Zr2Mo3Ir (space group R-3m), +1.5% shear strain between [11-20] and [1-100] by DFT (PBEsol) → lowest zone-centre optic mode frequency (negative when imaginary) 106.5 cm-1
TiAgAl5 (space group P4/mmm, no. 123) by hybrid DFT (HSE06) → calculated VBM–CBM gap 0.00 eV
BaMg2Cu2 (space group I4/mmm), +1.5% uniaxial strain along [001], other dimensions held by PET-OMat-S (machine-learned potential) (remark: without LO-TO splitting) → highest phonon wavenumber at q = 0 (without LO–TO splitting) 226 cm-1
Ti3Ge4Si2 (space group C222) by DFT (PBEsol) → Debye temperature ΘD from the average sound velocity 560.9 K